Computed values

Calculations on an O atom (bonded to 2 In and 2 Ga at 1.89 to 2.34 Å) in InGaZnO₄ (amorphous, low density, 4.75 g/cm³) (defect-free, quenched sample 6) with HSE06 on r2SCAN geometries (remark: such values missed their lab check; a learned potential made the glass) yield a C_Q(¹⁷O) of 1.90 MHz.